First-principles data

Calculations on BrI in Cmcm, No. 63 (-3% (001) biaxial strain) with rev-vdW-DF2 (remark: doubtful: it relaxed to a cell whose proportions differ from the given one's by over 8%) yield a directional harmonic mean hole mass ⟨1/m_h*⟩⁻¹ of 1.896 m₀, an energy relative to the unstrained structure of 3.802 meV atom⁻¹ and an average in-plane normal stress (+ tensile, − compressive) of -0.518 GPa. With rev-vdW-DF2, we obtain for ordered GaTe₀.₂₅Se₀.₇₅ in P6₃mc, No. 186 a calculated band-gap energy of 0.33 eV.